r2SCAN ΔSCF on r2SCAN+rVV10 geometries run on bare W(110) slab, surface W atom (bonded to 10 W, and to O of the adsorbate; level with the adsorbate-free surface's top heavy atom; one of 4 alike) beside reacted H2O2 (split into 2 × OH (on W)), at a coverage of 0.88/nm² (remark: its lab check passed, but had no case like this; other products may be lower) finished: core-level W 4f7/2 binding energy (from the Fermi level, calibrated to one measured line) = 31.27 eV, core-level W 4f7/2 binding-energy shift (relative to the substrate's own line) = -0.12 eV, initial-state part of the W 4f7/2 shift (relative to the substrate's own line) = 0.05 eV, final-state (screening) part of the W 4f7/2 shift (relative to the substrate's own line) = -0.17 eV